Crystal & Functional & Remark & Energy change of the surface reaction, each species adsorbed on its own [eV] \\
\hline
loss of a C atom from CNH2* to the Ru(0001) surface, leaving NH2* + C* & optB88-vdW//rev-vdW-DF2 & not checked against measurements & -0.12 \\
NH* + O* → OH* + N* on Mo(110) & RPBE//rev-vdW-DF2 & not checked against measurements & 0.91 \\